Computed values

Formula & System & Functional & Remark & Result \\
\hline
bare anatase TiO2(101) & ordered monolayer of the sulfonic acid C18H38O3S (R-SO3H → RSO3* + H*, R = octadecyl, H* on a surface anion) & optB88-vdW on rev-vdW-DF2 geometries & not checked against measurements; a small difference, which magnifies errors & differential reaction energy per molecule from 2.58 to 3.45 molecules/nm² (negative = favorable) -3.6 eV; differential reaction energy per molecule from 3.45 to 5.17 molecules/nm² (negative = favorable) -3.2 eV \\
clean Mo(110) & ordered monolayer of the thiol C6H6S (R-SH → RS* + ½ H2, R = phenyl) & rev-vdW-DF2 & not checked against measurements; a small difference, which magnifies errors & differential reaction energy per molecule from 3.58 to 4.09 molecules/nm² (negative = favorable) -2.2 eV; differential reaction energy per molecule from 4.09 to 4.77 molecules/nm² (negative = favorable) -3.0 eV \\
clean Cu(111) & inhibitor layer of 1-hexyne (bound by BuCCH → C6H9* + ½ H2), 1.48 nm² periodic slab model & optB88-vdW//r2SCAN+rVV10 & r2SCAN+rVV10 missed its lab check on layers' densities and losses & reaction energy per molecule for raising the grafting density from 4 to 4.7 nm⁻² -0.67 eV; reaction energy per molecule for raising the grafting density from 4.7 to 5.4 nm⁻² -1.09 eV; reaction energy per molecule for raising the grafting density from 5.4 to 6.1 nm⁻² -1.49 eV; reaction energy per molecule for raising the grafting density from 6.1 to 6.7 nm⁻² 1.03 eV \\
amorphous SiO2 with 4.1 OH per nm² & inhibitor layer of trimethoxy(phenyl)silane (bound by SiPh(OMe)3 + H* → SiC8H11O2* + CH4O), 1.45 nm² cell & r2SCAN+rVV10 & this method missed its lab check on layers' densities and losses; one patch of a glass that a learned potential made; the slab has a lower form; this layer may not form & reaction energy per molecule for raising the grafting density from 0 to 0.7 nm⁻² -0.96 eV; reaction energy per molecule for raising the grafting density from 0.7 to 1.4 nm⁻² -0.66 eV; reaction energy per molecule for raising the grafting density from 1.4 to 2.1 nm⁻² -0.70 eV; reaction energy per molecule for raising the grafting density from 2.1 to 2.8 nm⁻² -0.17 eV \\
amorphous HfO2 with 6.7 OH per nm² & inhibitor layer of benzenethiol (bound by PhSH + OH* → C6H5S* + H2O), 1.19 nm² cell & HSE06-D3(BJ)//r2SCAN+rVV10 & r2SCAN+rVV10 missed its lab check on layers' densities and losses; one patch of a glass that a learned potential made; the full layer is unfavourable at 200 °C and 100 Pa & reaction energy per molecule for raising the grafting density from 3.3 to 4.2 nm⁻² 0.10 eV; reaction energy per molecule for raising the grafting density from 4.2 to 5 nm⁻² 1.16 eV \\
bare TiN(100) slab & inhibitor layer of benzenethiol (bound by PhSH → C6H5S* + ½ H2), 1.78 nm² periodic slab model & optB88-vdW//r2SCAN+rVV10 & r2SCAN+rVV10 missed its lab check on layers' densities and losses & reaction energy per molecule for raising the grafting density from 0 to 0.6 nm⁻² -2.00 eV; reaction energy per molecule for raising the grafting density from 0.6 to 1.1 nm⁻² -2.09 eV; reaction energy per molecule for raising the grafting density from 1.1 to 1.7 nm⁻² -2.14 eV; reaction energy per molecule for raising the grafting density from 1.7 to 2.2 nm⁻² -2.30 eV; reaction energy per molecule for raising the grafting density from 2.2 to 2.8 nm⁻² -1.10 eV; reaction energy per molecule for raising the grafting density from 2.8 to 3.4 nm⁻² -1.17 eV \\
bare Ru(0001) & inhibitor layer of pinacolborane (bound by HBpin → BC6H12O2* + ½ H2), 1.57 nm² cell & RPBE//r2SCAN+rVV10 & r2SCAN+rVV10 missed its lab check on layers' densities and losses & reaction energy per molecule for raising the grafting density from 0 to 0.6 nm⁻² 0.43 eV; reaction energy per molecule for raising the grafting density from 0.6 to 1.3 nm⁻² 0.74 eV; reaction energy per molecule for raising the grafting density from 1.3 to 1.9 nm⁻² 0.76 eV; reaction energy per molecule for raising the grafting density from 1.9 to 2.5 nm⁻² 1.63 eV; reaction energy per molecule for raising the grafting density from 2.5 to 3.2 nm⁻² 6.59 eV \\
pristine m-WO$_3$(001) & ordered monolayer of the amine C18H39N (R-NH2 → RNH2*, R = octadecyl) & BEEF-vdW on rev-vdW-DF2 geometries & not checked against measurements; a small difference, which magnifies errors & differential reaction energy per molecule from 1.84 to 3.69 molecules/nm² (negative = favorable) -2.3 eV \\
a-Al$_2$O$_3$ slab with 7.2 surface OH per nm² & inhibitor layer of pyridine (bound by pyridine → pyridine*), 1.11 nm² periodic slab model & optB88-vdW//r2SCAN+rVV10 & r2SCAN+rVV10 missed its lab check on layers' densities and losses; one more molecule would fit; one patch of a glass that a learned potential made; the slab has a lower form & reaction energy per molecule for raising the grafting density from 0 to 0.9 nm⁻² -1.49 eV; reaction energy per molecule for raising the grafting density from 0.9 to 1.8 nm⁻² -0.92 eV \\
bare (111) surface of Cu$_2$O & ordered monolayer of the alcohol C18H38O (R-OH → RO* + H*, R = octadecyl, H* on a surface anion) & rev-vdW-DF2 & not checked against measurements; a non-stoichiometric surface may be more stable; a small difference, which magnifies errors; at one density or more, not every molecule is bonded to the surface; at one density or more, protons moved, so the layer isn't quite the equation's product; at one density or more, includes a rearrangement of the surface & differential reaction energy per molecule from 3.23 to 4.84 molecules/nm² (negative = favorable) -2.4 eV \\
clean W(110) & ordered monolayer of the thiol C12H10S (R-SH → RS* + ½ H2, R = biphenyl-4-yl) & BEEF-vdW on rev-vdW-DF2 geometries & not checked against measurements; a small difference, which magnifies errors & differential reaction energy per molecule from 3.54 to 4.04 molecules/nm² (negative = favorable) -1.9 eV; differential reaction energy per molecule from 4.04 to 4.72 molecules/nm² (negative = favorable) -2.7 eV \\
pristine m-ZrO$_2$($\bar{1}$11) & ordered monolayer of the sulfonic acid C8H18O3S (R-SO3H → RSO3* + H*, R = octyl, H* on a surface anion) & r2SCAN+rVV10 on rev-vdW-DF2 geometries & not checked against measurements; a small difference, which magnifies errors & differential reaction energy per molecule from 2.25 to 4.51 molecules/nm² (negative = favorable) -2.3 eV \\